First-principles data

rev-vdW-DF2//r2SCAN+rVV10 gives the reaction 1/2 N2(g) → N(surface) on initially clean Mo(100) after adsorption of 15.2 N atoms per nm² (0.79 nm² surface cell) (remark: r2SCAN+rVV10 missed its lab check; a rebuilt layer, which a real surface needn't reach; r2SCAN+rVV10's magnetism here may be an artefact) a mean reaction energy between zero coverage and this coverage of -1.51 eV and a mean energy of reaction for raising the coverage from 10.1 per nm² to this value of -0.43 eV.

r2SCAN+rVV10 predicts that the reaction 1/2 N2(g) → N(surface) on initially clean Cu(110) after adsorption of 5.6 N atoms per nm² (0.72 nm² surface cell) (remark: this method missed its lab check; a rebuilt layer, which a real surface needn't reach) has a mean reaction energy between zero coverage and this coverage of 0.39 eV and a mean energy of reaction for raising the coverage from 2.8 per nm² to this value of 0.19 eV.

RPBE//r2SCAN+rVV10 predicts that the reaction O(surface) + H2S(g) → S(surface) + H2O(g) on rearranged form of bare β-Ga2O3(010), after replacing 2.9 O per nm² by S (1.37 nm² cell) (remark: not checked against measurements) has a mean reaction energy between zero coverage and this coverage of -1.16 eV and a mean energy of reaction for raising the coverage from 0.7 per nm² to this value of -1.13 eV.

RPBE//r2SCAN+rVV10 predicts that the reaction H(surface) + 1/2 Cl2(g) → Cl(surface) + 1/2 H2(g) on Si(110), with one H on each top Si atom, after replacing 2.4 H per nm² by Cl (1.25 nm² cell) (remark: r2SCAN+rVV10 missed its lab check on metals) has a mean reaction energy between zero coverage and this coverage of -1.45 eV.

rev-vdW-DF2//r2SCAN+rVV10 gives the reaction 1/2 N2(g) → N(surface) on germanium (100) surface, initially bare with p(2×2) buckled dimers, with 3.1 × 10¹⁴ N atoms/cm² adsorbed (1.28 nm² surface cell) (remark: r2SCAN+rVV10 missed its lab check on metals; a rebuilt layer, which a real surface needn't reach) a mean reaction energy between zero coverage and this coverage of 0.15 eV and a mean energy of reaction for raising the coverage from 1.6 per nm² to this value of 0.06 eV.

rev-vdW-DF2//r2SCAN+rVV10 gives the reaction H(g) → H(surface) on previously adsorbate-free (111) face of bixbyite-structure In$_{2}$O$_{3}$ carrying 10.1 hydrogen adatoms per square nanometer (1.78 nm² surface cell) (remark: not checked against measurements; a rebuilt layer, which a real surface needn't reach; electrons probably enter the slab's conduction band, so it's sensitive to the cell and method) a mean reaction energy between zero coverage and this coverage of -2.74 eV.

HSE06//r2SCAN+rVV10 gives the reaction HCl(g) → HCl(surface, split or whole) on rearranged model of NH$_{2}$- and NH-bearing amorphous Si$_{3}$N$_{4}$ with HCl adsorbed at an areal density of 1.7 nm⁻² (1.16 nm² surface cell) (remark: not checked against measurements; a rebuilt layer, which a real surface needn't reach; its edge-sharing tetrahedra may be unusually reactive; one patch of a glass that a learned potential made) a mean reaction energy between zero coverage and this coverage of -1.58 eV and a mean energy of reaction for raising the coverage from 0.9 per nm² to this value of -1.19 eV.

r2SCAN+rVV10 predicts that the reaction HF(g) → HF(surface, split or whole) on rearranged form of amorphous SiO2 with F, after adsorbing 0.7 HF per nm² (1.45 nm² cell) (remark: not checked against measurements; a rebuilt layer, which a real surface needn't reach; one patch of a glass that a learned potential made) has a mean reaction energy between zero coverage and this coverage of -1.06 eV.

r2SCAN+rVV10 predicts that the reaction HF(g) → HF(surface, split or whole) on restructured a-Ta$_{2}$O$_{5}$ with OH groups after adsorption of 4.7 HF molecules per nm² (1.27 nm² surface cell) (remark: not checked against measurements; a rebuilt layer, which a real surface needn't reach; one patch of a glass that a learned potential made) has a mean reaction energy between zero coverage and this coverage of -1.28 eV and a mean energy of reaction for raising the coverage from 3.1 per nm² to this value of -0.96 eV.

RPBE//r2SCAN+rVV10 predicts that the reaction N(surface) + 3/2 F2(g) → 3 F(surface) + 1/2 N2(g) on AlN(10-10), with one F on each top Al and one H on each top N, after replacing 1.1 N per nm² by 3 F each (0.93 nm² surface cell) (remark: not checked against measurements; a rebuilt layer, which a real surface needn't reach) has a mean reaction energy between zero coverage and this coverage of -9.26 eV.

HSE06//r2SCAN+rVV10 gives the reaction O(surface) + 2 HCl(g) → 2 Cl(surface) + H2O(g) on initially clean rutile TiO$_{2}$(110) with 2.6 O atoms per nm² each replaced by 2 Cl atoms (1.15 nm² surface cell) (remark: not checked against measurements; a rebuilt layer, which a real surface needn't reach; sensitive to the slab's thickness) a mean reaction energy between zero coverage and this coverage of -0.74 eV and a mean energy of reaction for raising the coverage from 1.7 per nm² to this value of -0.32 eV.

r2SCAN+rVV10 gives the reaction HF(g) → HF(surface, split or whole) on rearranged form of bare monoclinic HfO2(001), after adsorbing 8.5 HF per nm² (1.05 nm² cell) (remark: not checked against measurements; a rebuilt layer, which a real surface needn't reach) a mean reaction energy between zero coverage and this coverage of -2.02 eV and a mean energy of reaction for raising the coverage from 5.7 per nm² to this value of -1.50 eV.

RPBE//r2SCAN+rVV10 gives the reaction HCl(g) → Cl(surface) + 1/2 H2(g) on initially bare Ag(111), after adsorbing 3.5 Cl per nm² (0.86 nm² cell) (remark: r2SCAN+rVV10 missed its lab check) a mean reaction energy between zero coverage and this coverage of -0.34 eV.

RPBE//r2SCAN+rVV10 gives the reaction HCl(g) → HCl(surface, split or whole) on initially clean MgO(100) with 11.4 adsorbed HCl molecules per nm² (1.41 nm² surface cell) (remark: not checked against measurements; a rebuilt layer, which a real surface needn't reach) a mean reaction energy between zero coverage and this coverage of -0.71 eV and a mean energy of reaction for raising the coverage from 8.5 per nm² to this value of -0.28 eV.

r2SCAN+rVV10 gives the reaction HF(g) → F(surface) + 1/2 H2(g) on initially bare Al(100), after adsorbing 12.6 F per nm² (1.27 nm² cell) (remark: this method missed its lab check; a rebuilt layer, which a real surface needn't reach) a mean reaction energy between zero coverage and this coverage of -2.07 eV.

rev-vdW-DF2//r2SCAN+rVV10 gives the reaction O(surface) + 2 HF(g) → 2 F(surface) + H2O(g) on F-substituted, initially bare wurtzite ZnO(10$\bar{1}$0) (3.0 O nm⁻² removed, 2 F added per O removed) (1.34 nm² surface cell) (remark: not checked against measurements) a mean reaction energy between zero coverage and this coverage of -1.46 eV and a mean energy of reaction for raising the coverage from 1.5 per nm² to this value of -1.42 eV.